Q: What does HSE06 on r²SCAN geometries give for an O atom (bonded to 1 In, 1 Ga and 1 Zn at 1.87 to 2.10 Å) in InGaZnO4 in a low-density amorphous state at 5.24 g/cm³ (pristine structure from quench run 4) (remark: such values missed their lab check; a learned potential made the glass)?
A: The ¹⁷O quadrupolar coupling constant C_Q is 4.48 MHz.

Q: What does HSE06 on r²SCAN geometries give for an O atom (bonded to 4 Ga; 3.74 Å from the defect) at an O vacancy holding two H (charge +2; as one H on metal and a hydroxyl; the missing O was bonded to 3 Ga; nearest metals Ga at 1.8 Å, Ga at 1.8 Å, Ga at 2.6 Å, Ga at 3.1 Å and Ga at 3.5 Å) in Ga2O3 (amorphous) (remark: such values missed their lab check; a learned potential made the glass; the sign means little, as η is near 1)?
A: The ¹⁷O quadrupolar coupling constant C_Q is 2.86 MHz.